When Hf diffusion in the Cu bulk is calculated with DFT (PBEsol) (remark: the same calculation in r2SCAN missed its lab check), the migration energy of the Hf–vacancy pair on Cu sites is 0.70 eV.